Calculated properties

A surface N atom (bonded to 3 Ga, and to C of the adsorbate; 0.3 Å below the adsorbate-free surface's top heavy atom) beside intact adsorbed CO2 on clean GaN(10-10) surface (coverage 1.01 × 10¹⁴ cm⁻²) was studied in r²SCAN+rVV10, where its internuclear distance of the nitrogen-gallium bond equals 1.94 Å and its N–C(ads) bond length equals 1.39 Å.

N$_{P}$–V$_{P}$ in GaP (q = +3, point group Cs) was studied in RPBE at r²SCAN's lattice, where its shortest N–Ga bond length at the defect (64-site supercell, single k-point) equals 1.961 Å.